First-principles data

| formula | symmetry | system | method | greatest distance moved by any host atom [Å] |
|---|---|---|---|---|
| beta-ZrSi | Cmcm, orthorhombic | neutral O_i defect, 24-atom cell | DFT-PBE | 0.159 |
| Si5 Sn1 | P31m, trigonal | neutral H_i defect, 36-atom cell | DFT-PBE | 0.459 |
| half-Heusler ZrCoSb | F-43m, cubic | neutral H_i defect, 24-atom cell | DFT-PBEsol | 0.101 |
| Sc2Ge2Te5 | P-3m1 | neutral Ge interstitial, 36-atom cell | rev-vdW-DF2 | 0.239 |
| B2 N1 P1 | Cm, monoclinic | neutral N_i defect, 36-atom cell | DFT-PBEsol | 0.476 |
| Be1 Hg1 Te4 Zn2 | Pm, monoclinic | neutral Te_i defect, 32-atom cell | DFT-PBEsol | 1.474 |
| Al3NP2 | C222 | neutral P interstitial, 24-atom cell | DFT-PBEsol | 2.205 |
| Mo1 N1 | P63/mmc, hexagonal | neutral C_i defect, 32-atom cell | DFT-PBEsol | 0.835 |
| Hf1 O4 Zr1 | Pmmn, orthorhombic | neutral V_O defect (site 3 of 4), 48-atom cell | DFT-PBE | 0.182 |
| As1 Ga2 N1 | P3m1, trigonal | neutral As_i defect, 36-atom cell | DFT-PBE | 1.069 |
| HfO2 | P42/nmc | neutral Hf interstitial, under -3% of biaxial strain in the (001) plane, 24-atom cell | DFT-PBEsol | 0.225 |
| Ge6 S3 Se2 Te1 | P3m1, trigonal | neutral O_i defect, 36-atom cell | DFT-PBEsol | 0.654 |
| wurtzite BP | P63mc | neutral H interstitial, 72-atom cell | DFT (LDA) | 0.153 |
| Ir1 O5 W1 | Amm2, orthorhombic | neutral Li_i defect, 28-atom cell | DFT-r2SCAN | 1.097 |
| Sb2 Se1 Te2 | R3m, rhombohedral | neutral Li_i defect, 35-atom cell | PBE+D3(BJ) | 0.315 |
| Al4 Ge1 O8 | C2/m, monoclinic | neutral H_i defect, 26-atom cell | DFT-PBEsol | 0.282 |
| Hf6 O1 | P-31c, trigonal | neutral H_i defect, 42-atom cell | DFT-r2SCAN | 0.027 |
| hexagonal WC | P-6m2, hexagonal | neutral N_i defect, under -1.5% of biaxial strain in the (0001) plane, 36-atom cell | DFT-PBEsol | 0.603 |
| Ba1 Te6 Zr1 | Amm2, orthorhombic | neutral Te_i defect, 32-atom cell | PBE+D3(BJ) | 0.962 |
| N2 Ti1 Zr1 | R-3m, rhombohedral | neutral H_i defect, 32-atom cell | DFT-PBE | 0.125 |
| Cd3S2Se | P3m1 | neutral Cd interstitial, 36-atom cell | DFT-PBE | 0.163 |
| Ge1 N4 Si2 | P21/m, monoclinic | neutral Ge_i defect, 28-atom cell | DFT-PBEsol | 0.189 |
| beta-Ge3N4 | - | neutral N_i defect, 28-atom cell | DFT (LDA) | 0.490 |
| AgCuAl2O4 | P-6m2 | neutral O interstitial, 32-atom cell | DFT-PBE | 0.189 |
| Al3 As2 In3 N4 | P3m1, trigonal | neutral Al_i defect, 36-atom cell | DFT-r2SCAN | 1.843 |
| Si3C | P-4m2 | neutral Si vacancy (next to 2 C), 32-atom cell | DFT-PBE | 0.508 |
| Hf1 O8 Zr3 | Amm2, orthorhombic | neutral Zr_i defect, 24-atom cell | DFT-PBE | 0.196 |
| In2 S1 Se1 | P-6m2, hexagonal | neutral Se_i defect, under +0.8% of biaxial strain in the (0001) plane, 32-atom cell | PBE+D3(BJ) | 1.350 |
| Al2 Ru1 | I4/mmm, tetragonal | neutral H_i defect, 27-atom cell | DFT-r2SCAN | 0.209 |
| Cd2 Mg1 O6 Zn3 | C2, monoclinic | neutral Cd_i defect, 36-atom cell | DFT-PBE | 1.998 |
| As1 B2 In1 P2 | I-4m2, tetragonal | neutral V_P defect, 30-atom cell | DFT-PBEsol | 0.472 |
| Ga1 P1 | R-3m, rhombohedral | neutral Ga_i defect, 28-atom cell | DFT-PBE | 0.211 |